cubic BaZrO3, +3% (001) biaxial strain; AM05; CBM effective mass 0.49 m₀
Na3SI (Pm-3m, No. 221), R32 starting configuration; DFT (PBE); formation enthalpy -1.2 eV/atom